Simulation summary

* monoclinic HfO2 (space group P2_1/c), Al–Cu defect pair (Al_Hf–Cu_i), charge +1, spin 1/2, about C1 symmetry, nucleus: O with 1 Al at 1.92 Å, 1 Cu at 1.95 Å and 2 Hf at 2.17 to 2.22 Å, 1.95 Å from the atom with the most spin: hybrid DFT (HSE06) p-projected spin magnetization within the atom's PAW sphere 0.070 electrons
* α-quartz SiO2 (space group P3221), Ga on Si's site next to interstitial Cu, charge +1, spin 1/2, about C1 symmetry, nucleus: O with 2 Si at 1.63 to 1.66 Å and 1 Cu at 2.37 Å, 2.37 Å from the atom with the most spin: hybrid DFT (HSE06) p-projected spin magnetization within the atom's PAW sphere 0.016 electrons